Simulation summary

LiCu(SO4)(OH) (P21/m)
functional: HSE06
calculated smallest valence-to-conduction band separation at the same k-point: 4.29 eV

half-Heusler lithium zinc phosphide
functional: r²SCAN
Bader partial charge averaged over Li sites: 0.87 e
Bader partial charge averaged over Zn sites: 0.57 e
Bader partial charge averaged over P sites: -1.43 e

CsSrNp2O7 (P4/mmm)
functional: r²SCAN
calculated smallest valence-to-conduction band separation at the same k-point: 0.51 eV
calculated E_g (with SOC): 0.12 eV

Cs3Np2OCl10 (C2/m)
functional: r2SCAN+U
total spin moment M_spin with spin–orbit coupling (SOC): 4.74 μB per formula unit

Sb4O5Br2 (P21/c)
functional: r²SCAN
Bader partial charge averaged over Sb sites: 1.95 e
Bader partial charge averaged over O sites: -1.30 e
Bader partial charge averaged over Br sites: -0.67 e

NdPdAs (P63/mmc)
functional: r²SCAN
Nd 5d partial density of states at the Fermi level per eV per Nd atom: 0.57
Pd 4d partial density of states at the Fermi level per eV per Pd atom: 0.064
As 4s partial density of states at the Fermi level per eV per As atom: 0.006
As 4p partial density of states at the Fermi level per eV per As atom: 0.084

KCu3P3O8F6 (C2/c)
functional: r²SCAN
modulus of rigidity: 15.3 GPa
elastic modulus: 39.9 GPa
Poisson's coefficient ν: 0.30
ρ: 3.41 g/cm3
bulk modulus under hydrostatic loading: 30.6 GPa
universal anisotropy: 0.71

Ti3IrPd2 (P4/mmm)
functional: r²SCAN
NN Ti–Ir separation: 2.69 Å
NN Ti–Pd separation: 2.78 Å

B2 PdBe (Pm-3m)
functional: r²SCAN
plasma frequency ω_p: 7.35 eV
rms electron group velocity at E_F: 6.76 ×10⁵ m/s
ρ_0λ product: 7.88 ×10⁻¹⁶ Ω m²

La3RuAl3Sn2 (P-62m)
functional: r²SCAN
interband part of Im ε(ω) at a photon energy of 0.5 eV: 23
interband part of Im ε(ω) at a photon energy of 0.75 eV: 21
interband part of Im ε(ω) at a photon energy of 1 eV: 21
interband part of Im ε(ω) at a photon energy of 1.25 eV: 22
interband part of Im ε(ω) at a photon energy of 1.5 eV: 18
interband part of Im ε(ω) at a photon energy of 2 eV: 22

MgSe (Pm-3n)
functional: r2SCAN+rVV10
elastic constant C11: 68.8 GPa
elastic constant C12: 25.7 GPa
elastic constant C44: 5.0 GPa

Sr2CaSnSe4 (P2/m)
functional: r2SCAN+rVV10 shifted to the HSE06 gap
RI at 589 nm (vibration direction 7° from a): 2.78
refractive index at 589 nm approximately along c*: 2.83
n_b(589 nm): 2.84